According to r²SCAN+SOC, the (10-10) facet of Hf3C2N (space group P-3m1) (film 8.4 angstroms in thickness) has a density of states within about 0.2 eV of the Fermi energy of 0.507 states/eV per atom.

At the HSE06 hybrid DFT level, the (11-20) surface of Ta2NbSiC4 (space group P3m1) (6.6 Å film) shows a density of states within about 0.2 eV of the Fermi energy of 0.261 states/eV per atom.

According to HSE06 hybrid DFT, the (11-20) surface of V4C2PS (space group P-6m2) (7.6 Å film) has a density of states within about 0.2 eV of the Fermi energy of 0.410 states/eV per atom.

At the HISS level, the (110) facet of Ni3ZnAl2 (space group P4/mmm) (film 8.1 angstroms in thickness) shows a density of states within about 0.2 eV of the Fermi energy of 0.297 states/eV per atom.

According to HSE06 hybrid DFT, the (010) facet of Mg2LaPt (space group Cmcm) (film 15.5 angstroms in thickness) has a density of states within about 0.2 eV of the Fermi energy of 0.500 states/eV per atom.

At the DFT (PBEsol) level, WCr (space group P4/nmm) shows a density of states within about 0.2 eV of the Fermi energy of 0.641 states/eV per atom and a Fermi-surface average of vF of 3.896 10⁵ m/s.

At the HSE06 hybrid DFT level, CaCu2Ge (space group P63/mmc) shows a density of states within about 0.2 eV of the Fermi energy of 0.273 states/eV per atom.

According to DFT (PBEsol), a slab cut parallel to the (100) plane of La3GeN (roughly 10 angstroms thick, using the ordered phase's crystallographic axes) has a density of states within about 0.2 eV of the Fermi energy of 0.803 states/eV per atom.